formula & space group & system & measured & functional & remark & result \\
\hline
zinc-blende aluminium phosphide & - & - & - & AFQMC & - & V/N 20 Å³/atom \\
Sc5Co4Ni & P4/mmm & +2.4% uniaxial strain along [100] & - & HISS & - & computed band gap 0.0 eV \\
CaFe$_{2}$S$_{4}$ & I4/m, No. 87 & - & - & GW (G0W0 from r²SCAN) & - & computed band gap 2.6 eV \\
RbPbBr3 & Pnma & - & - & PBEsol & - & V/N 35 Å³/atom \\
SrCaO$_{2}$ & R$\bar{3}$m, No. 166 & - & - & r2SCAN & - & ΔH$_{f}$ -3.1 eV atom⁻¹ \\
PbTe$_{2}$ & I4/mcm, No. 140 & - & - & SevenNet-0 (machine-learned potential) & - & V/N 34 Å³/atom \\
LiZnP & F-43m & -1% biaxial strain in the (111) plane & - & PBEsol & - & lowest zone-centre optic mode frequency (negative when imaginary) 237.8 cm⁻¹ \\
Cd$_{5}$SnS$_{4}$Te$_{2}$ & P3m1, No. 156 & - & - & HISS & - & electron effective mass 0.25 mₑ \\
AlIn$_{3}$N$_{2}$PAs & P1, No. 1 & -2% axial strain in the [001] direction & - & PBEsol & - & lowest zone-centre optic mode frequency (negative when imaginary) 74.91 cm⁻¹ \\
TiSi$_{3}$C$_{4}$ & R3m, No. 160 & - & - & PBEsol & - & elastic constant C$_{13}$ 84.37 GPa; elastic constant C$_{33}$ 454.0 GPa; elastic constant C$_{44}$ 32.06 GPa; Poisson's ratio ν$_{H}$ in the Hill approximation 0.318 \\
Mg$_{4}$LaY & F$\bar{4}$3m, No. 216 & -3% (110) biaxial strain & - & HSE06 & - & V/N 26 Å³/atom \\
HgSb$_{2}$Se$_{2}$Cl$_{2}$ & C2/m, No. 12 & +0.8% (001) biaxial strain & - & r2SCAN & without LO-TO splitting & maximum zone-center phonon frequency (no LO-TO splitting) 215 cm⁻¹ \\
WPt$_{2}$Ni & I$\bar{4}$m2, No. 119 & constrained to the TaPt$_{2}$Ni lattice & - & N12 & - & computed band gap 0.0 eV \\
MoNiAl$_{2}$ & Fm$\bar{3}$m, No. 225 & +2% (001) biaxial strain & - & HSE03 & - & computed band gap 0.0 eV \\
Hf$_{2}$Mn$_{3}$Ir & R$\bar{3}$m, No. 166 & -3% (11$\bar{2}$0) biaxial strain & - & PBEsol+DMFT & not the ground state & largest long-lived d-shell local moment in the paramagnetic state 1.735 μ_B; maximum short-time (τ = 0) d-shell moment 2.594 μ_B; quasi-particle mass in units of the bare band mass 3.275 \\
Ca2YS3 & P-3m1 & - & - & PET-OMat-S (machine-learned potential) & without LO-TO splitting & maximum zone-center phonon frequency (no LO-TO splitting) 295 cm⁻¹ \\
K$_{2}$RuZnC$_{6}$N$_{6}$ & Fm$\bar{3}$m, No. 225 & - & - & PBEsol & - & harmonic mean of the directional hole effective masses 1.757 mₑ \\
CaSr$_{3}$S$_{4}$ & P4/mmm, No. 123 & under biaxial strain of +3% in the (100) plane, other dimensions fixed & - & r²SCAN+D3(BJ)-ATM & - & E$_{strained}$ − E$_{unstrained}$ 18.54 meV/atom; mean in-plane stress σ$_{∥}$ (positive = tensile) 3.536 GPa \\
BiSI (bismuth sulfide iodide) & P3m1, No. 156 & - & BiSI (Pnma): optical gap 1.58 eV (light polarised E perpendicular to c) & HSEsol & - & computed band gap 2.4 eV \\
La$_{2}$PtAu & P4/mmm, No. 123 & - & - & HISS & - & lowest zone-centre optic mode frequency (negative when imaginary) 49.32 cm⁻¹ \\
bcc sulphur hexafluoride & - & P = 2 GPa & - & rVV10 & - & computed minimum direct energy gap 5.402 eV \\
ScSbO$_{4}$ & Cmmm, No. 65 & +0.8% axial strain in the [010] direction & - & r2SCAN & - & unit-cell edge length a 6.614 Å; b lattice parameter 6.942 Å; lattice parameter c 3.132 Å; crystal density 5.328 g cm⁻³; mean distance to the closest neighbouring atom 1.997 Å; d$_{min}$(Sb–first shell) 1.950 Å \\
AlB2N3 & Imm2 & - & - & PET-OMAD-S (machine-learned potential) & - & polycrystalline shear modulus in the Voigt-Reuss-Hill approximation 205.1 GPa; isotropic Young's modulus in the Voigt–Reuss–Hill (VRH) scheme 497.1 GPa; Poisson's ratio ν$_{H}$ in the Hill approximation 0.212; estimated Vickers hardness (empirical correlation) 30.98 GPa; longitudinal sound speed in the polycrystalline material 12.74 km/s; S-wave velocity of the polycrystalline material 7.704 km/s \\
CsKAg2ZrS4 & P2 & - & - & MACE-MPA-0 (machine-learned potential) & - & V/N 30 Å³/atom \\